Calculated properties

[PBEsol on HSE06 geometries] silicon, Zn_Si defect, charge -1, spin 1/2, about Cs symmetry, nucleus: Si with 4 Si at 2.35 to 2.36 Å, 5.98 Å from the atom with the most spin: integrated spin magnetization in the atom's Voronoi volume = 0.021 electrons